Computed values

compound	system	method	remark	result
single Pt adatom on suspended graphene with one C vacancy, biaxially stretched by 6%	adsorbed state, 71-atom supercell of the sheet	r2SCAN+rVV10	-	adatom-side work function 4.51 eV
initially bare Cu(110), after adsorbing 5.6 N per nm²	0.72 nm² cell	RPBE//r2SCAN+rVV10	a rebuilt layer, which a real surface needn't reach; r2SCAN+rVV10 missed its lab check on level shifts	electron work function 4.89 eV; change in surface work function compared with the surface before modification 0.59 eV